{"compound": "one Pt adatom at the A step of Co(0001), the step with a square microfacet", "method": "RPBE", "remark": "the same calculation in r2SCAN+rVV10 missed its lab check on barriers; a lower route may have been missed", "barrier for descending the step by exchange, from its upper edge [eV]": 0.304}
{"compound": "isolated Mo adatom at a close-packed step edge of Pd(100)", "method": "PBEsol", "remark": "the same calculation in r2SCAN+rVV10 missed its lab check on barriers; the adatom is metastable, as it's lower once it enters or rearranges the surface; it may sink or react before it hops; a lower route may have been missed", "barrier for descending the step by exchange, from its upper edge [eV]": 1.807}
{"compound": "a single Ir adatom at a B step (with a triangular microfacet), with Ni in every second site of its edge, of Ir(111)", "method": "r2SCAN+rVV10", "remark": "this method missed its lab check on barriers; the adatom is metastable, as it's lower once it enters or rearranges the surface; the slab's magnetism may be an artefact; the added element's arrangement is assumed", "barrier for descending the step by exchange, from its upper edge [eV]": 0.507, "Ehrlich-Schwoebel barrier by exchange (descent saddle less terrace saddle) [eV]": -0.087}